band alignment in G0W0 (on r²SCAN's bands) predicts that the (001) SnIrSe surface (P2_1/c) (remark: about 0.5 eV less on a face of like energy) has a G₀W₀ CBO vs. InP at the lowest-energy facet of 0.12 eV.
r²SCAN predicts that the (311) TbAg4Cd surface (F-43m) has a γ_surf of 1.09 J/m².
r²SCAN predicts that W15MoB16 (C2) has an atomic volume of 10.3 Å^3/atom.
r²SCAN+U predicts that Y3VO6 (R-3) has a modulus of rigidity of 26 GPa and a modulus of elasticity of 73 GPa.
r²SCAN predicts that Fe5Si (Immm) has a net magnetic moment μ of 2.04 μB per atom.
r²SCAN+rVV10 predicts that Cu2InAlTe2Se2 (C2) has an E_form of -0.48 eV per atom.
r²SCAN+U predicts that Cu3Mo2O8(OH)2 (P-1) has a modulus of rigidity of 27 GPa and a modulus of elasticity of 66 GPa.
r²SCAN gives CrNb4S8 (P6_3/mmc) a modulus of rigidity of 66 GPa and a modulus of elasticity of 157 GPa.
r²SCAN+rVV10 gives the (112) Hg2I3Br surface (Cm) a γ_surf of 0.16 J/m².
r²SCAN gives Sr2As (I4/mmm) an E_form of -1.05 eV per atom.
r²SCAN predicts that Mg4RhAg3 (Im-3m) has a volumetric mass density of 6.39 g/cm³, an energy above the lowest-energy combination of other phases of 27 meV per atom, a cohesive energy of 2.88 eV per atom and a D(EF) of 0.48 per eV per atom.
r²SCAN+rVV10 predicts that NiAl2Se4 (P-3m1) has a bulk modulus of 39 GPa.
r²SCAN gives the (100) NiSnP surface (Pbca) (no spin) a work function of 4.61 eV.
HSE06+D3 predicts that Ag2ZnGeTe4 (I-4) has a computed min. direct gap of 1.05 eV, a computed band gap including spin-orbit coupling of 0.83 eV, a volumetric mass density of 6.17 g/cm³ and an energy above the lowest-energy combination of other phases of 20 meV per atom.
r²SCAN gives Sc2Rh5ZnB2 (P4/mbm) a bulk modulus of 205 GPa.
r²SCAN+rVV10 gives Ca2Pd2Al (C2/c) an E_form of -0.77 eV per atom.